Formula; Space group; Case; Method; Remark; Result
Ti2AlN; P63/mmc; Li migration by the vacancy mechanism, on Al's site, paired with a vacancy of Al; r2SCAN meta-GGA; "this method missed its lab check; diffusion in real samples may be far faster"; activation energy for diffusion including the vacancy formation energy relative to bulk aluminum 4.13 eV
Ru2Al3; I4/mmm; Pt migration by the vacancy mechanism, on Ru's site, paired with a vacancy of Ru, rich limits set by the pure elements or spontaneous vacancies, ignoring other compounds; r2SCAN meta-GGA; "this method missed its lab check; an upper bound; diffusion in real samples may be far faster"; "Q with thermal equilibrium vacancies (Ru-rich limit) 5.85 eV; Q with thermal equilibrium vacancies (Al-rich limit) 3.94 eV"
Pd₂Si; P6̄2m, No. 189; vacancy-mediated lanthanum diffusion, Pd-site species + V_Pd pair, chemical-potential range cut off by elemental precipitation or spontaneous vacancies, stability against other compounds not imposed; PBEsol on r2SCAN geometries; "the same calculation in r2SCAN missed its lab check; the whole cell distorts, so it may depend on the cell's size; diffusion in real samples may be far faster"; "Q with thermal equilibrium vacancies (Pd-rich limit) 2.61 eV; Q with thermal equilibrium vacancies (Si-rich limit) 1.46 eV"
TiSi₂; Cmcm, No. 63; vacancy-mediated hafnium diffusion, replacing titanium, paired with a titanium vacancy, axes a < c < b, rich limits from the pure elements or spontaneous vacancy formation, competing compounds not considered; PBEsol on r2SCAN geometries; "the same calculation in r2SCAN missed its lab check; diffusion in real samples may be far faster"; "Q with thermal equilibrium vacancies (Ti-rich limit) 8.62 eV; Q with thermal equilibrium vacancies (Si-rich limit) 6.61 eV"
NiAl; Pm3̄m, No. 221; vacancy-mediated zirconium diffusion, initial Zr substitution on the Ni sublattice with an Ni vacancy, most stable pair places Zr on an Al site, chemical-potential bounds set by the pure elements or zero vacancy formation energy, no other compounds considered; r2SCAN meta-GGA; "this method missed its lab check; an upper bound; diffusion in real samples may be far faster"; "Q with thermal equilibrium vacancies (Ni-rich limit) 3.38 eV; Q with thermal equilibrium vacancies (Al-rich limit) 2.32 eV"
CuAl2; I4/mcm; Ir migration by the vacancy mechanism, starting from Ir on Al's site and a vacancy of Al, whose lowest pair has Ir moved to Cu's site, rich limits set by the pure elements or spontaneous vacancies, ignoring other compounds; RPBE on r2SCAN geometries; "the same calculation in r2SCAN missed its lab check; a lower, disordered structure isn't counted; diffusion in real samples may be far faster"; "Q with thermal equilibrium vacancies (Cu-rich limit) 1.70 eV; Q with thermal equilibrium vacancies (Al-rich limit) 1.93 eV"
Ni₂Si; Pnma, No. 62; vacancy-mediated calcium diffusion, Ni-site species + V_Ni pair, cell setting b < a < c, chemical-potential range cut off by elemental precipitation or spontaneous vacancies, stability against other compounds not imposed; RPBE on r2SCAN geometries; "the same calculation in r2SCAN missed its lab check; an upper bound; diffusion in real samples may be far faster"; "Q with thermal equilibrium vacancies (Ni-rich limit) 2.17 eV; Q with thermal equilibrium vacancies (Si-rich limit) 1.40 eV"
WSi₂; I4/mmm, No. 139; vacancy-mediated germanium diffusion, Si-site species + V_Si pair, chemical-potential range cut off by elemental precipitation or spontaneous vacancies, stability against other compounds not imposed; PBEsol on r2SCAN geometries; "the same calculation in r2SCAN missed its lab check; may not be converged with the cell's size; diffusion in real samples may be far faster"; "Q with thermal equilibrium vacancies (W-rich limit) 2.25 eV; Q with thermal equilibrium vacancies (Si-rich limit) 2.92 eV"
ZrSi₂; Cmcm, No. 63; vacancy-mediated palladium diffusion, Si-site substitution with a V_Si partner, c < a < b setting, rich conditions bounded by elemental references or zero vacancy formation energy, other phases neglected; PBEsol on r2SCAN geometries; "the same calculation in r2SCAN missed its lab check; diffusion in real samples may be far faster"; "Q with thermal equilibrium vacancies (Zr-rich limit) 1.75 eV; Q with thermal equilibrium vacancies (Si-rich limit) 2.89 eV"
NbSi2; P6222; Ir migration by the vacancy mechanism, on Si's site, paired with a vacancy of Si, rich limits set by the pure elements or spontaneous vacancies, ignoring other compounds; r2SCAN meta-GGA; "this method missed its lab check; diffusion in real samples may be far faster"; "Q with thermal equilibrium vacancies (Nb-rich limit) 2.02 eV; Q with thermal equilibrium vacancies (Si-rich limit) 2.82 eV"
Nb₂N; P3̄1m, No. 162; vacancy-mediated palladium diffusion, Nb-site species + V_Nb pair, chemical-potential range cut off by elemental precipitation or spontaneous vacancies, stability against other compounds not imposed; optB86b-vdW on r2SCAN geometries; "the same calculation in r2SCAN missed its lab check; diffusion in real samples may be far faster"; "Q with thermal equilibrium vacancies (Nb-rich limit) 5.87 eV; Q with thermal equilibrium vacancies (N-rich limit) 4.29 eV"
HfC; Fm3̄m, No. 225; vacancy-mediated indium diffusion, C-site species + V_C pair, chemical-potential range cut off by elemental precipitation or spontaneous vacancies, stability against other compounds not imposed; RPBE on r2SCAN geometries; "the same calculation in r2SCAN missed its lab check; diffusion in real samples may be far faster"; "Q with thermal equilibrium vacancies (Hf-rich limit) 3.31 eV; Q with thermal equilibrium vacancies (C-rich limit) 4.43 eV"
TiSi; Pnma, No. 62; vacancy-mediated lithium diffusion, on the Si site, paired with a V_Si, axes b < c < a, rich limits from the pure elements or spontaneous vacancy formation, competing phases ignored; RPBE on r2SCAN geometries; "the same calculation in r2SCAN missed its lab check; diffusion in real samples may be far faster"; "Q with thermal equilibrium vacancies (Ti-rich limit) 3.43 eV; Q with thermal equilibrium vacancies (Si-rich limit) 4.91 eV"
Ag; Fm3̄m, No. 225; vacancy-mediated tungsten diffusion, on the Ag sublattice, in a pair with one Ag vacancy; r2SCAN meta-GGA; this method missed its lab check on differences between solutes; "intrinsic diffusion activation energy (equilibrium vacancies) 1.91 eV; activation energy of diffusion at a fixed vacancy concentration 1.07 eV"
PtAl2; Fm-3m; Sn migration by the vacancy mechanism, on Al's site, paired with a vacancy of Al, rich limits set by the pure elements or spontaneous vacancies, ignoring other compounds; optB86b-vdW on r2SCAN geometries; "the same calculation in r2SCAN missed its lab check; diffusion in real samples may be far faster"; "Q with thermal equilibrium vacancies (Pt-rich limit) 1.73 eV; Q with thermal equilibrium vacancies (Al-rich limit) 3.05 eV"
HfN; Fm3̄m, No. 225; vacancy-mediated osmium diffusion, N-site species + V_N pair, chemical-potential range cut off by elemental precipitation or spontaneous vacancies, stability against other compounds not imposed; r2SCAN meta-GGA; "this method missed its lab check; diffusion in real samples may be far faster"; "Q with thermal equilibrium vacancies (Hf-rich limit) 3.12 eV; Q with thermal equilibrium vacancies (N-rich limit) 4.00 eV"
WC; P-6m2; La migration by the vacancy mechanism, on W's site, paired with a vacancy of W, rich limits set by the pure elements or spontaneous vacancies, ignoring other compounds; optB86b-vdW on r2SCAN geometries; "the same calculation in r2SCAN missed its lab check; may not be converged with the cell's size; diffusion in real samples may be far faster"; "Q with thermal equilibrium vacancies (W-rich limit) 9.15 eV; Q with thermal equilibrium vacancies (C-rich limit) 8.66 eV"
Ta₂C; P3̄m1, No. 164; vacancy-mediated scandium diffusion, Ta-site species + V_Ta pair, chemical-potential range cut off by elemental precipitation or spontaneous vacancies, stability against other compounds not imposed; RPBE on r2SCAN geometries; "the same calculation in r2SCAN missed its lab check; diffusion in real samples may be far faster"; "Q with thermal equilibrium vacancies (Ta-rich limit) 8.19 eV; Q with thermal equilibrium vacancies (C-rich limit) 7.20 eV"
MoP; P6̄m2, No. 187; vacancy-mediated lanthanum diffusion, Mo-site species + V_Mo pair, chemical-potential range cut off by elemental precipitation or spontaneous vacancies, stability against other compounds not imposed; optB86b-vdW on r2SCAN geometries; "the same calculation in r2SCAN missed its lab check; a structure wasn't relaxed in its final electronic state; a saddle isn't fully relaxed; an upper bound; diffusion in real samples may be far faster"; "Q with thermal equilibrium vacancies (Mo-rich limit) 5.72 eV; Q with thermal equilibrium vacancies (P-rich limit) 4.35 eV"
NbAl₃; I4/mmm, No. 139; vacancy-mediated antimony diffusion, Al-site species + V_Al pair, chemical-potential range cut off by elemental precipitation or spontaneous vacancies, stability against other compounds not imposed; r2SCAN meta-GGA; "this method missed its lab check; diffusion in real samples may be far faster"; "Q with thermal equilibrium vacancies (Nb-rich limit) 2.18 eV; Q with thermal equilibrium vacancies (Al-rich limit) 2.83 eV"
Nb₄N₃; I4/mmm, No. 139; vacancy-mediated gold diffusion, Nb-site species + V_Nb pair, chemical-potential range cut off by elemental precipitation or spontaneous vacancies, stability against other compounds not imposed; r2SCAN meta-GGA; "this method missed its lab check; diffusion in real samples may be far faster"; "Q with thermal equilibrium vacancies (Nb-rich limit) 4.86 eV; Q with thermal equilibrium vacancies (N-rich limit) 3.23 eV"
RhAl; Pm3̄m, No. 221; vacancy-mediated indium diffusion, Rh-site species + V_Rh pair, chemical-potential range cut off by elemental precipitation or spontaneous vacancies, stability against other compounds not imposed; r2SCAN meta-GGA; "this method missed its lab check; may not be converged with the cell's size; an upper bound; diffusion in real samples may be far faster"; "Q with thermal equilibrium vacancies (Rh-rich limit) 5.00 eV; Q with thermal equilibrium vacancies (Al-rich limit) 3.22 eV"
TaC; Fm3̄m, No. 225; vacancy-mediated cadmium diffusion, C-site species + V_C pair, chemical-potential range cut off by elemental precipitation or spontaneous vacancies, stability against other compounds not imposed; optB86b-vdW on r2SCAN geometries; "the same calculation in r2SCAN missed its lab check; diffusion in real samples may be far faster"; "Q with thermal equilibrium vacancies (Ta-rich limit) 3.03 eV; Q with thermal equilibrium vacancies (C-rich limit) 3.62 eV"
TiC; Fm-3m; Os migration by the vacancy mechanism, on Ti's site, paired with a vacancy of Ti, rich limits set by the pure elements or spontaneous vacancies, ignoring other compounds; RPBE on r2SCAN geometries; "the same calculation in r2SCAN missed its lab check; a lower path may be missing; diffusion in real samples may be far faster"; "Q with thermal equilibrium vacancies (Ti-rich limit) 9.29 eV; Q with thermal equilibrium vacancies (C-rich limit) 8.79 eV"